compound, symmetry, case, theory, result
cubic NaCl(100) with a spinel Mg₂GeO₄(110) overlayer, -, -, r2SCAN+rVV10, work of interfacial separation 0.60 J/m2; interface dipole potential step ΔV -0.11 eV
orthorhombic Ba5 In4 S7 Te4, Imm2, CB electrons, r2SCAN + spin-orbit coupling, maximum power factor per unit relaxation time (PF/τ) for Seebeck magnitudes ≥ 100 μV/K at 300 K 2.3 ×10¹⁰ W/(m K² s); maximum power factor per unit relaxation time (PF/τ) for Seebeck magnitudes ≥ 100 μV/K at 600 K 11 ×10¹⁰ W/(m K² s)
tetragonal intermetallic NbVPd₂, P4/mmm, -, r2SCAN + spin-orbit coupling, V orbital moment for magnetization along the a axis -0.011 μB
BiScS3, P21/m, -, HSE06 + spin-orbit coupling, n_i at 600 K 1.3e+14 per cm³